Calculated properties

Cu2Ga4S6IBr (P1)
functional: PBEsol
remark: doubtful
reciprocal of the direction-averaged inverse hole effective mass: 0.979 m_e

CdPb₃Te₄ (R-3m)
functional: r2SCAN
reciprocal of the direction-averaged inverse hole effective mass: 0.260 m_e

Li3CrO8 (I-42m)
functional: PBEsol+SOC
remark: doubtful
reciprocal of the direction-averaged inverse hole effective mass: 2.510 m_e

Al₃Sc₂BN₆ (R3), +3% biaxial strain in the (0001) plane
functional: SOGGA
reciprocal of the direction-averaged inverse hole effective mass: 0.723 m_e
strain energy: 14.60 meV/atom
⟨σ∥⟩ (tension positive): 6.941 GPa

PbSr₂B₃P₃O₁₅ (C2), +3% uniaxial strain along [100], other dimensions held
functional: r2SCAN
remark: doubtful
reciprocal of the direction-averaged inverse hole effective mass: 1.663 m_e

LiInGeSe4 (I-4)
functional: WC
reciprocal of the direction-averaged inverse hole effective mass: 0.389 m_e
GH: 15.76 GPa
Young's modulus (Voigt–Reuss–Hill average): 40.18 GPa
C11: 41.34 GPa
C12: 19.60 GPa

NaK₂P (P6₃/mmc)
functional: r2SCAN
reciprocal of the direction-averaged inverse hole effective mass: 1.061 m_e
GH: 12.70 GPa
Young's modulus (Voigt–Reuss–Hill average): 31.40 GPa
C11: 41.13 GPa
C12: 12.63 GPa

orthorhombic tridymite (SiO2) (C2221)
functional: v2-sregTM
remark: doubtful
reciprocal of the direction-averaged inverse hole effective mass: 2.210 m_e

Cs4TiO4 (C2/m)
functional: LDA
remark: doubtful
reciprocal of the direction-averaged inverse hole effective mass: 5.478 m_e

Ge₄Se₃Te (Pm), -1.6% uniaxial strain along [010]
functional: optPBE-vdW
reciprocal of the direction-averaged inverse hole effective mass: 0.461 m_e
strain energy: 0.871 meV/atom
uniaxial stress σ (positive in tension): -0.657 GPa

Rb₆H₄ClF (C2/m), on the lattice of K6H4ClF
functional: PBEsol
remark: doubtful
reciprocal of the direction-averaged inverse hole effective mass: 1.417 m_e

C₃H₃BrO₂ (Cmc2₁), at 4 GPa
functional: PBEsol+D4
reciprocal of the direction-averaged inverse hole effective mass: 2.371 m_e

InB₃N₄ (Cm)
functional: rev-vdW-DF2
remark: doubtful: the gap is so narrow that the bands may be inverted
reciprocal of the direction-averaged inverse hole effective mass: 0.357 m_e

Cs2Hg2Br2I3Cl (Pm), +1.6% uniaxial strain along [001]
functional: SOGGA
remark: doubtful: the cell may not be fully relaxed
reciprocal of the direction-averaged inverse hole effective mass: 2.075 m_e

Sn₃SSe₅ (Cm)
functional: MGGAC
remark: doubtful
reciprocal of the direction-averaged inverse hole effective mass: 0.488 m_e

In2Ga5P5Sb2 (R3m)
functional: AK13
reciprocal of the direction-averaged inverse hole effective mass: 0.216 m_e